Simulation summary

Task: estimate the scalar-relativistic ωB97M-V result for a neutral P atom interacting with a neutral V atom in vacuum (lowest electronic state found, relative to the separate atoms) (remark: not checked against measurements).
Answer: interaction energy at a separation of 1 Å 65.70 eV, interaction energy at a separation of 1.1 Å 40.55 eV, interaction energy at a separation of 1.2 Å 25.50 eV, interaction energy at a separation of 1.3 Å 15.91 eV, interaction energy at a separation of 1.4 Å 9.287 eV and interaction energy at a separation of 1.5 Å 4.717 eV

Task: estimate the r2SCAN on r2SCAN+rVV10 geometries result for an unsupported (110) nanosheet comprising 4 cationic layers of orthorhombic Pbcn-ZrO2 (indexed on a 5.0 × 5.6 × 5.2 Å cell, bare) (remark: not checked against measurements).
Answer: polymorph energy of the bulk from which the slab was cut, measured from the monoclinic (P21/c) bulk 125.9 meV per cation

Q: What does DLPNO-CCSD(T)/CBS//B3LYP-D4 plus ωB97M-V/SMD solvation give for the conversion of Zn(OH)(OSn(OH)3)(H2O)2 into Sn(OH)4 and ZnF(OH)(H2O)2 by reaction with HF in water (undissociated molecules at 1 mol/L in pure water, no explicit solvent) (remark: checked against only a few measurements; the continuum hydrates HF too weakly)?
A: The G(products) − G(reactants) at 25 °C is -50.6 kJ mol⁻¹.

Q: What does DFT-PBEsol give for planar-constrained hexagonal h-GaN with 12.5% of the cations replaced by Zn and 4.17% by Mo (stress-free, one quasi-random Ga40Zn6Mo2N48 cell) (remark: not checked against measurements)?
A: The E − Ewz is 345.6 meV per formula unit.

Task: estimate the transition-state theory on r2SCAN+rVV10 result for the reaction Ru(chd)(CO)3 → Ru(chd)(CO)2* + CO (Ru(chd)(CO)3 = tricarbonyl(1,3-cyclohexadiene)ruthenium) on methyl-terminated amorphous SiO2 with residual OH (2.8 Si-CH3 and 1.4 OH per nm²), a model of SiOCH (1.45 nm² cell, gas at 10 Pa) (remark: this method missed its lab check on sticking probabilities; one patch of a glass that a learned potential made; the slab may have a lower form; with estimated vibrations).
Answer: Arrhenius activation energy of the surface reaction starting from the adsorbed state at 250 °C 1.58 eV, log10 of the first-order pre-exponential factor for reaction of the adsorbed species in s⁻¹ at 250 °C 12.9, log10 of the forward rate constant from the adsorbed state (s⁻¹) at 250 °C -2.3, base-10 logarithm of the reverse rate coefficient in s⁻¹ at 250 °C 10.3 and log10 of the reactive sticking coefficient at 250 °C -15.1

Q: What does DFT (r2SCAN) give for polar orthorhombic HfO2 (space group 29) with cation-site Ba at 3.12% and compensating O vacancies on 1.56% of the O sublattice (clamped to the polar phase's (111) plane at +2% biaxial strain, in its own lowest orientation, one quasi-random Hf31BaO63 cell) (remark: not checked against measurements)?
A: The film energy relative to the polar orthorhombic phase (Pca2_1) film is 0.0 meV per formula unit.

Q: What does rev-vdW-DF2 give for CH2CHCCH* on Al-terminated θ-CuAl2(001) (remark: this method missed its lab check)?
A: The adsorption energy ΔE_ads (exothermic negative) is -2.65 eV and the ΔEf [CH4(g)/H2(g) reference] is 4.25 eV.

Task: estimate the rev-vdW-DF2 result for *CH3CH + *O → *CH3C + *OH on Rh(111) (remark: this method missed its lab check; only an estimate, as no saddle converged).
Answer: activation energy Ea (reference: reactants adsorbed separately) 0.77 eV

Q: What does DFT-PBEsol give for BaTiO3 (P4mm) (tetragonal perovskite structure, in tension along [100], other stresses relaxed) (remark: in r2SCAN the structure is unstable, or nearly so, even before it's strained)?
A: The true tensile stress σ at ε = 15% is 19.7 GPa, the true tensile stress σ at ε = 17.5% is 20.7 GPa, the true tensile stress σ at ε = 20% is 21.4 GPa, the true tensile stress σ at ε = 22.5% is 21.6 GPa, the true tensile stress σ at ε = 25% is 21.7 GPa and the true tensile stress σ at ε = 27.5% is 21.5 GPa.

Task: estimate the PBEsol ΔSCF on HSE06 geometries result for a Si atom (bonded to 4 C at 1.84 to 1.99 Å; bonded to the added C; 3.2 Å into the 4H-SiC from the interface at the Si face (0001) of 4H-SiC) at interstitial C (charge +2; 4.2 Å into the 4H-SiC from the interface at the Si face (0001) of 4H-SiC) in a stack of SiO2 on the {0001} faces of 4H-SiC (remark: atoms' shifts narrowly missed their lab check; one small model of the interface; a final state kept from drawing electrons into an empty level; the frozen core made Si's shifts 12% too large in test molecules).
Answer: Si 2p core-level shift relative to the mean binding energy inside defect-free 4H-SiC 1.41 eV, ΔE_init(Si 2p) relative to the mean binding energy inside defect-free 4H-SiC 1.52 eV and final-state contribution to the Si 2p core-level shift relative to the mean line inside defect-free 4H-SiC -0.11 eV

Q: What does ωB97M-V/C-PCM//B3LYP-D4 give for Si–C scission (cluster: Si(OSiH3)2(OH)-CH3, model for: low-k OSG, etchant: aq. HF2⁻) (3 further explicit waters, etchant at 1 mol/L, associative path) (remark: this method missed its lab check; the change with temperature is unreliable)?
A: The log10 k (Eyring, per bond, k in s⁻¹, 80 °C, 1 M etchant) is -13.5.

Q: What does transition-state theory on optB88-vdW//r2SCAN+rVV10 give for the reaction Mo(CO)6 → Mo(CO)5* + CO* at a full inhibitor layer of benzotriazole (bound by benzotriazole → C6H5N3*; 2.0 per nm²), less one molecule per cell, on clean W(110) (1.48 nm² cell, gas at 10 Pa) (remark: not checked against measurements; an upper limit; with estimated vibrations)?
A: The log10 of the reactive sticking coefficient at 250 °C is 0.0.